Simulation summary

r²SCAN+rVV10 predicts that CoAl<sub>2</sub>Se<sub>4</sub> [Fd-3m, No. 227] has a ρ<sub>calc</sub> of 4.93 g/cm³, a signed distance to the hull of all other phases (positive above) of 13 meV/atom and an atomization energy per atom of 4.11 eV per atom.
PBEsol+DMFT at 600 K with a fixed double counting gives TiNb3N4 [Pm-3m] a magnetic-ion contribution to the states at the poorer edge of the DMFT gap (0 if there is no gap or a wide band sets it) of 0.00 %.
r2SCAN meta-GGA gives Mg<sub>6</sub>As [C2/m, No. 12] an average volume per atom of 22.1 Å³ per atom.
HSE06 hybrid DFT gives MgBeSe<sub>2</sub> [I-42d, No. 122] a calculated band gap E<sub>g</sub> of 3.65 eV.
HSE06 fit to orders, Monte Carlo predicts that Na<sub>2</sub>CuCoF<sub>7</sub> [C2/c, No. 15] (transition: Néel) has a Néel temperature from HSE06 energy mapping of 71 K.
r2SCAN meta-GGA predicts that AlTi2N3 [P3m1] has an average volume per atom of 9.8 Å³ per atom.
r²SCAN+rVV10 predicts that CuInGe<sub>2</sub>P<sub>4</sub> [P-42<sub>1</sub>m, No. 113] has an average volume per atom of 20.5 Å³ per atom.
r2SCAN meta-GGA gives SrCoSc<sub>2</sub>S<sub>6</sub> [C2/m, No. 12] an average volume per atom of 21.4 Å³ per atom.
DFT (PBEsol) gives MnGe (manganese monogermanide) [P2<sub>1</sub>3, No. 198] a shear elastic modulus of 81 GPa and a Young's modulus E of 205 GPa.
diffusion Monte Carlo on cohesion (with LDA's fixed nodes) predicts that B<sub>3</sub>PS<sub>2</sub> [R3m, No. 160] has a DMC atomization energy per atom of 5.03 eV per atom.
r2SCAN meta-GGA predicts that CuNiO<sub>3</sub> [Cmmm, No. 65] has a B<sub>0</sub> of 211 GPa.
r2SCAN meta-GGA gives BeSiBN<sub>3</sub> [C222, No. 21] an average volume per atom of 7.4 Å³ per atom.
r²SCAN+U gives Cr<sub>2</sub>(OH)<sub>3</sub>Cl<sub>3</sub> [Cm, No. 8] a formation energy per atom of -1.49 eV per atom.
r²SCAN+U+rVV10 gives ZnNiSb<sub>2</sub>O<sub>5</sub> [P2<sub>1</sub>/c, No. 14] (remark: the magnetic order is undecided) a largest site-resolved magnetic moment of 1.69 μB, a μ<sub>0M</sub> of 0.09 T and an E(lowest non-FM order) − E(FM) of -6 meV per magnetic atom.
r2SCAN meta-GGA gives the D019 Fe<sub>3</sub>Ga (0001) surface a surface formation energy of 1.87 J/m².
r2SCAN meta-GGA predicts that the Fe<sub>3</sub>Ni (0001) surface [P6<sub>3</sub>/mmc, No. 194] has a surface formation energy of 2.18 J/m².
r²SCAN+rVV10 predicts that Al2NbO5 [P21/c] has an average volume per atom of 9.6 Å³ per atom.
r2SCAN meta-GGA predicts that Pd<sub>3</sub>Ge<sub>2</sub> [Cmcm, No. 63] has a B<sub>0</sub> of 151 GPa.
r2SCAN meta-GGA gives CaZnSn<sub>2</sub> [P4/mmm, No. 123] a ρ<sub>calc</sub> of 5.37 g/cm³, a signed distance to the hull of all other phases (positive above) of 97 meV/atom, an atomization energy per atom of 2.86 eV per atom and a total DOS at the Fermi energy of 0.34 per eV per atom.
r2SCAN meta-GGA gives Cr<sub>2</sub>MnGe [P4/nmm, No. 129] a magnetic moment per atom of 0.38 Bohr magnetons per atom.
r2SCAN meta-GGA gives Li<sub>3</sub>Cd<sub>8</sub>VS<sub>12</sub> [P-4, No. 81] a formation energy per atom of -0.93 eV per atom.
r2SCAN meta-GGA predicts that ThMn<sub>4</sub>C<sub>4</sub> [I4/m, No. 87] has an average volume per atom of 11.5 Å³ per atom.
r2SCAN meta-GGA gives the MoMn<sub>4</sub>Fe<sub>3</sub> (001) surface [Fmmm, No. 69] a surface formation energy of 2.18 J/m².
r2SCAN meta-GGA gives TmCrGe [P-6m2] a ρ<sub>calc</sub> of 8.09 g/cm³, a signed distance to the hull of all other phases (positive above) of 145 meV/atom and a total DOS at the Fermi energy of 0.31 per eV per atom.
r²SCAN+rVV10 gives 2H-vanadium diselenide a ρ<sub>calc</sub> of 5.61 g/cm³ and an atomization energy per atom of 4.30 eV per atom.
r2SCAN meta-GGA gives the (111) surface of SrCaFeNbO6 [C2/c] a surface formation energy of 1.25 J/m².
r²SCAN+rVV10 gives Na<sub>2</sub>Cd<sub>12</sub>Se<sub>2</sub>S<sub>13</sub> [P1, No. 1] a magnetic moment per atom of 0.00 Bohr magnetons per atom.
r²SCAN+DMFT at 300 K with a fixed double counting predicts that Co5Ni [P-62m] (double counting: fixed, bands: r2scan, kelvin: 300) has a magnetic-ion contribution to the states at the poorer edge of the DMFT gap (0 if there is no gap or a wide band sets it) of 0.00 %.
r2SCAN meta-GGA predicts that the Ti<sub>2</sub>VGa (0001) surface [P-6m2, No. 187] has a surface formation energy of 1.76 J/m².
r2SCAN meta-GGA predicts that CoPd<sub>2</sub>Au<sub>6</sub>Cd<sub>9</sub> [C2/m, No. 12] has a largest site-resolved magnetic moment of 1.92 μB, a μ<sub>0M</sub> of 0.00 T, a magnitude of the spin polarisation P at the Fermi energy of 0.00 % and an E(lowest non-FM order) − E(FM) of -8 meV per magnetic atom.
r²SCAN+U predicts that cubic spinel cobalt ferrite has a shear elastic modulus of 71 GPa and a Young's modulus E of 190 GPa.
r²SCAN+rVV10 gives TaNb<sub>2</sub>Se<sub>5</sub> [Cc, No. 9] a ρ<sub>calc</sub> of 7.70 g/cm³, a signed distance to the hull of all other phases (positive above) of 14 meV/atom, an atomization energy per atom of 5.42 eV per atom and a total DOS at the Fermi energy of 0.07 per eV per atom.